Computed values

| Formula | Case | Method | Remark | Result |
|---|---|---|---|---|
| reaction RuO(cymene)* → Ru(cymene)* + O* on Ru(10-11) | cymene: p-cymene | rev-vdW-DF2 | this method missed its lab check; an adsorbate's ring lies on the surface, and has nearly left its metal | activation barrier relative to the adsorbed reactant 0.38 eV |
| reaction Rh(cyclo[CCHCHCHCH])* → Rh* + cyclo[CCHCHCHCH]* on Si-terminated MnP-type RhSi(011) (axes b < a < c) precovered with 15.2 Si per nm² | A = 1.58 nm² | RPBE//rev-vdW-DF2 | the surface itself rearranges; an adsorbed state may be short-lived; the saddle has no imaginary mode on a rigid slab | activation barrier relative to the adsorbed reactant 1.24 eV |
| the reaction acac* → CH3CCHC(CH3)O* + O* on Al-terminated Ni2Al3(10-11) | acac: acetylacetonate | RPBE//rev-vdW-DF2 | - | activation barrier relative to the adsorbed reactant 0.35 eV |
| SiH4* scission to SiH3* + H* over Ni-terminated δ-phase Ni2Si (100) (lattice axes b < a < c) carrying 2.9 preadsorbed PF3 per nm² | A = 1.05 nm² | RPBE//rev-vdW-DF2 | - | activation barrier relative to the adsorbed reactant 0.02 eV; energy of the activated complex relative to the reactant in the gas phase -0.85 eV; change in transition-state energy from the clean surface, with both energies relative to the gas 0.23 eV |
| the reaction Ti(CH3)Cl3* → Ti(CH3)Cl2* + Cl* on Si-terminated C49-TiSi2(021) (axes a < c < b) | - | rev-vdW-DF2 | this method missed its lab check; an adsorbed state has a lower form, perhaps behind a barrier; DFT didn't follow the whole path | activation barrier relative to the adsorbed reactant 0.13 eV |
| reaction Al(CH3)2Cl* → Al(CH3)Cl* + CH3* on Al-terminated θ-CuAl2(001) precovered with 1.1 iPr-amd per nm² | 1.83 nm² cell, iPr-amd: N,N'-diisopropylacetamidinate | rev-vdW-DF2 | this method missed its lab check on clean surfaces' barriers | activation barrier relative to the adsorbed reactant 0.47 eV; energy of the activated complex relative to the reactant in the gas phase -0.89 eV |
| reaction CH3OH* → CH3O* + H* on Rh(111) precovered with 1.3 hfac per nm² | 1.57 nm² cell, hfac: hexafluoroacetylacetonate | r2SCAN+rVV10//rev-vdW-DF2 | the same calculation in rev-vdW-DF2 missed its lab check on clean surfaces' barriers; the barrier may be too high, as the path starts above the reactants' lowest state; the slab's lower magnetic state isn't used | activation barrier relative to the adsorbed reactant 1.35 eV; reverse activation barrier from the separately adsorbed products 1.26 eV |
| reaction Ni(cyclo[CCHCHCHCH])(Cp)* → Ni(Cp)* + cyclo[CCHCHCHCH]* on Ni/Si-terminated NiSi(010) (axes b < a < c) | - | r2SCAN+rVV10//rev-vdW-DF2 | the same calculation in rev-vdW-DF2 missed its lab check; an adsorbate's ring lies on the surface, and has nearly left its metal; the surface itself rearranges; the barrier may be far too high, as the path may not begin at the reactant's lowest pose | activation barrier relative to the adsorbed reactant 0.47 eV |
| the reaction BH3* → BH2* + H* on Mo(110) precovered with 2.7 N(CH3)2 per nm² | 1.12 nm² cell | r2SCAN+rVV10//rev-vdW-DF2 | the same calculation in rev-vdW-DF2 missed its lab check on clean surfaces' barriers | activation barrier relative to the adsorbed reactant 0.28 eV; reverse activation barrier from the separately adsorbed products 0.63 eV; change in transition-state energy from the clean surface, with both energies relative to the gas -0.16 eV |
| dissociation of adsorbed SiCl3 into SiCl2* and Cl* on the Ru/Si-terminated (110) surface of CsCl-type RuSi at an extra Si precoverage of 14.4 nm⁻² | A = 0.97 nm² | optB88-vdW//rev-vdW-DF2 | the same calculation in rev-vdW-DF2 missed its lab check on clean surfaces' barriers | activation barrier relative to the adsorbed reactant 0.67 eV |
| reaction SiCl4* → SiCl3* + Cl* on Si-terminated PtSi(011) (axes b < a < c) precovered with 3.8 CH3 per nm² | A = 1.58 nm² | rev-vdW-DF2 | this method missed its lab check on clean surfaces' barriers; the saddle is mainly another motion than the bond's breaking | activation barrier relative to the adsorbed reactant 0.43 eV; energy of the activated complex relative to the reactant in the gas phase 0.00 eV |
| the reaction Al(CH3)3* → Al(CH3)2* + CH3* on Al-terminated γ-TiAl(110) precovered with 17.5 F per nm² | 1.37 nm² cell | r2SCAN+rVV10//rev-vdW-DF2 | the same calculation in rev-vdW-DF2 missed its lab check on clean surfaces' barriers; the surface itself rearranges; an adsorbed state may be short-lived; the layer has a lower arrangement that the search missed; the barrier may be too high, as the path starts above the reactants' lowest state; the search may have missed a lower arrangement of the layer; may include a further rebuilding of the surface; the slab's lower magnetic state isn't used | activation barrier relative to the adsorbed reactant 0.60 eV |
| dissociation of adsorbed AlCl3 into adsorbed AlCl2 and Cl on Ni(111) | - | r2SCAN+rVV10//rev-vdW-DF2 | the same calculation in rev-vdW-DF2 missed its lab check; it probably has a faster way to split; DFT didn't follow the whole path | activation barrier relative to the adsorbed reactant 0.00 eV; energy of the activated complex relative to the reactant in the gas phase -2.25 eV |
| Co(CH2CHCH2)(CO)3* → Co(CH2CHCH2)(CO)2* + CO* on H-precovered (15.4 nm⁻²) Co/Si-terminated CoSi(100) | A = 1.56 nm² | rev-vdW-DF2 | this method missed its lab check on clean surfaces' barriers; an adsorbed state may be short-lived | activation barrier relative to the adsorbed reactant 0.43 eV |
| reaction Zr(CH3)2Cp2* → Zr(cyclo[CCHCHCHCH])(CH3)2(Cp)* + H* on Si-terminated ZrSi2(021) (axes c < a < b) | - | r2SCAN+rVV10//rev-vdW-DF2 | the same calculation in rev-vdW-DF2 missed its lab check; a lower path, on which other bonds change too, may exist | activation barrier relative to the adsorbed reactant 1.24 eV; energy of the activated complex relative to the reactant in the gas phase -0.18 eV |
| reaction Zr(MeCp)* → Zr* + (MeCp)* on Al-terminated D023-ZrAl3(110) | - | RPBE//rev-vdW-DF2 | - | activation barrier relative to the adsorbed reactant 2.43 eV |
| dissociation of adsorbed CH3C(O)CHCHCHCH into adsorbed CH2C(O)CHCHCHCH and H on Pt(111) | - | optB88-vdW//rev-vdW-DF2 | the same calculation in rev-vdW-DF2 missed its lab check | activation barrier relative to the adsorbed reactant 0.96 eV |
| reaction IrCp(CO)2* → IrCp(CO)* + CO* on Ir(211) precovered with 1.6 (Cp) per nm² | A = 1.82 nm² | optB88-vdW//rev-vdW-DF2 | the same calculation in rev-vdW-DF2 missed its lab check on clean surfaces' barriers | activation barrier relative to the adsorbed reactant 0.03 eV; energy of the activated complex relative to the reactant in the gas phase -4.57 eV; change in transition-state energy from the clean surface, with both energies relative to the gas 0.09 eV |
| Cl atom transfer from adsorbed Al(CH3)2Cl to the Al-terminated NiAl(100) surface, leaving Al(CH3)2* | - | r2SCAN+rVV10//rev-vdW-DF2 | the same calculation in rev-vdW-DF2 missed its lab check; it probably has a faster way to split | activation barrier relative to the adsorbed reactant 0.19 eV; energy of the activated complex relative to the reactant in the gas phase -1.96 eV |
| dissociation of adsorbed BBr2 into adsorbed BBr and Br on W(110) | - | optB88-vdW//rev-vdW-DF2 | the same calculation in rev-vdW-DF2 missed its lab check | activation barrier relative to the adsorbed reactant 0.00 eV |
| dissociation of adsorbed SiH2I2 into SiH2I* and I* on Si-terminated CoSi2(111) bearing 1.3 ⁱPr-amd per nm² | 1.49 nm² cell, iPr-amd: N,N'-diisopropylacetamidinate | rev-vdW-DF2 | this method missed its lab check on clean surfaces' barriers | activation barrier relative to the adsorbed reactant 0.34 eV; reverse activation barrier from the separately adsorbed products 1.69 eV; energy of the activated complex relative to the reactant in the gas phase -0.20 eV |
| elementary reaction MoO2* → MoO* + O* on Si-terminated MoSi2(112) (tetragonal phase) at a preadsorbed Si coverage of 16.9 nm⁻² | A = 1.24 nm² | r2SCAN+rVV10//rev-vdW-DF2 | the same calculation in rev-vdW-DF2 missed its lab check on clean surfaces' barriers; the surface itself rearranges; the layer rearranges into a lower form than its reference; the layer has a lower arrangement that the search missed; the barrier may be far too high, as the path may not begin at the reactant's lowest pose; the saddle has no imaginary mode on a rigid slab; counts from the reactant's rearranged layer | activation barrier relative to the adsorbed reactant 0.42 eV; reverse activation barrier from the separately adsorbed products 0.55 eV |
| CH3O* → CH3* + O* on Al/Cu-terminated η2-CuAl(001) (axes b < c < a) | - | r2SCAN+rVV10//rev-vdW-DF2 | the same calculation in rev-vdW-DF2 missed its lab check | activation barrier relative to the adsorbed reactant 1.60 eV |
| the reaction SiH2* → SiH* + H* on Si/Ti-terminated Ti5Si3(0001) | - | RPBE//rev-vdW-DF2 | the program warned about an electronic state; the barrier may be too low, as DFT didn't follow the whole path | activation barrier relative to the adsorbed reactant 0.33 eV |